First-principles data

crystal  system  functional  remark  log10 of the uptake rate on Mo(110) over that on AlN (250 °C)  log10 of the uptake rate on Mo(110) over that on AlN (400 °C)  log10 of the uptake rate on Mo(110) over that on AlN (550 °C)
bare Mo(110) vs. AlN(0001) with θ(NH$_2$) = 0.75 and θ(NH$_3$) = 0.25 per top Al atom  initial uptake of MoCl5 after the inhibitor aniline (100 Pa; a layer with a one-molecule gap in each cell wherever it stays), precursor at 10 Pa  transition-state theory on r2SCAN+rVV10 (no better than guessing on published processes)  this method missed its lab check on sticking probabilities; first steps on ideal surfaces, not a film's selectivity; this approach missed its lab check on selectivity; uptake on AlN may be too low; uptake on Mo(110) may be too high  3.2  3.6  3.8